Computed values

- B2 ruthenium monoaluminide (Pm-3m, #221), -0.5% equibiaxial strain in (111): PBE (remark: without LO-TO splitting) highest phonon wavenumber at q = 0 (without LO–TO splitting) 318 cm-1
- Ga3Nb (I4/mmm, #139), at 5 GPa: PBE (remark: without LO-TO splitting) highest phonon wavenumber at q = 0 (without LO–TO splitting) 260 cm-1